First-principles data

Within HISS, the C_O–Hᵢ pair in beta-gallium oxide (on the O site with 3 Ga neighbours at a mean 1.91 Å, net spin 0 μB at charge +1 and 1 μB at charge 0, in a metastable form at charge +1) (remark: a lower electronic state was found; one charge is never the lowest (negative U); one vibration describes it poorly; from an extrapolated curve; such values missed their lab check) is found to have a Huang–Rhys factor in charge state 0, starting from the geometry of charge state +1 of 68.
The point defect F_O in wurtzite beryllium oxide [P6₃mc, #186] (net spin 1 μB at charge -2 and 0 μB at charge -3, in a metastable form at charge -2) was studied in r2SCAN meta-GGA (remark: it has rearranged away from the named sites; one charge is never the lowest (negative U); one vibration describes it poorly; such values missed their lab check), where its Huang–Rhys factor in charge state -2, starting from the geometry of charge state -3 equals 42, its ħΩ (charge -2, -2/-3 configuration coordinate) equals 48 meV, its Huang–Rhys factor in charge state -3, starting from the geometry of charge state -2 equals 35, its ħΩ (charge -3, -2/-3 configuration coordinate) equals 47 meV and its emission bandwidth at 0 K for hole capture by a center of charge -3 equals 0.64 eV.
Bi on Si's site next to Bi on Si's site in diamond cubic Si [Fd-3m] (net spin 1 μB at charge +1 and 0 μB at charge 0) was studied in HISS (remark: one charge is never the lowest (negative U); it has rearranged away from the named sites; the pair isn't bound at some charges; one vibration describes it poorly; from an extrapolated curve; such values missed their lab check), where its Huang–Rhys factor in charge state 0, starting from the geometry of charge state +1 equals 42.
Within r2SCAN meta-GGA, the N_O–Liᵢ pair in alpha-quartz silica [P3₂21, #154] (net spin 1 μB at charge -1 and 0 μB at charge -2, in a metastable form at charge -2) (remark: one charge is never the lowest (negative U); the pair isn't bound at some charges; one vibration describes it poorly; such values missed their lab check) is found to have a Huang–Rhys factor in charge state -1, starting from the geometry of charge state -2 of 75, a ħΩ (charge -1, -1/-2 configuration coordinate) of 26 meV, a ħΩ (charge -2, -1/-2 configuration coordinate) of 43 meV and an emission bandwidth at 0 K for hole capture by a center of charge -2 of 0.73 eV.
Within HSE06 hybrid DFT, Mg on Si's site next to interstitial H in β-Si3N4 [P63/m] (net spin 1 μB at charge -2 and 0 μB at charge -3) (remark: one charge is never the lowest (negative U); it has rearranged away from the named sites; the pair isn't bound at some charges; one vibration describes it poorly; such values missed their lab check) is found to have a Huang–Rhys factor in charge state -2, starting from the geometry of charge state -3 of 37, a ħΩ (charge -2, -2/-3 configuration coordinate) of 50 meV, a Huang–Rhys factor in charge state -3, starting from the geometry of charge state -2 of 19, a ħΩ (charge -3, -2/-3 configuration coordinate) of 99 meV and an emission bandwidth at 0 K for hole capture by a center of charge -3 of 0.59 eV.
Al on C's site next to interstitial H in C [Fd-3m] (net spin 0 μB at charge 0 and 1 μB at charge -1) was studied in HISS (remark: the pair isn't bound at some charges; one vibration describes it poorly; from an extrapolated curve; such values missed their lab check), where its Huang–Rhys factor in charge state -1, starting from the geometry of charge state 0 equals 30.
The point defect Zn_Zr in monoclinic zirconia (net spin 0 μB at charge 0 and 1 μB at charge -1) was studied in r2SCAN meta-GGA (remark: one charge is never the lowest (negative U); one vibration describes it poorly; from an extrapolated curve; such values missed their lab check), where its Huang–Rhys factor in charge state 0, starting from the geometry of charge state -1 equals 38 and its Huang–Rhys factor in charge state -1, starting from the geometry of charge state 0 equals 160.
The Si_Al–Hᵢ pair in α-alumina (net spin 0 μB at charge +2 and 1 μB at charge +1) was studied in DD-r²SCAN (remark: it has rearranged away from the named sites; one charge is never the lowest (negative U); the pair isn't bound at some charges; one vibration describes it poorly; from an extrapolated curve; such values missed their lab check), where its Huang–Rhys factor in charge state +1, starting from the geometry of charge state +2 equals 59.